{"formula": "Y2ZrScP2", "sg": "No. 71", "case": "+1.6% (001) biaxial strain, out-of-plane dimension fixed", "xc": "DFT-r2SCAN", "mean nearest-neighbour distance [Å]": 2.893, "distance from scandium to the closest atom in its first coordination shell [Å]": 2.854, "longest Sc–X distance (X = first-shell neighbor) [Å]": 2.896}